{"compound": "La2ScPd4Si3", "space_group": "C222", "system": "Ga substituting for Si (5-fold site), 1 in 9", "method": "DFT (r2SCAN)", "lattice parameter a [Å]": 6.080, "lattice constant b [Å]": 6.100, "lattice parameter c [Å]": 10.46, "average bond length at the dopant site (5 nearest neighbors) [Å]": 2.562, "relative change in volume per atom [%]": 0.555}